DFT results

At the hybrid DFT (HSE06) level, cubic AlKO2 (on the lattice of RbAlO2) shows a computed band gap of 4.47 eV. According to HSEsol, Mg2O6SiSn (R3) (+3.6% uniaxial strain along [0001], other dimensions held) has a computed band gap of 4.88 eV.